When a (110)-oriented film of Cu (with a thickness of about 10 Å) is calculated with DFT-PBE, the calculated bandgap is 0.0 eV.

We ran DFT-PBEsol on Zr2GeSiO8 (I-4) and found that its calculated bandgap is 3.9 eV.